{"compound": "C30H24N10O2", "space_group": "P-1", "method": "r²SCAN + SOC", "r2SCAN+SOC band gap [eV]": 2.10}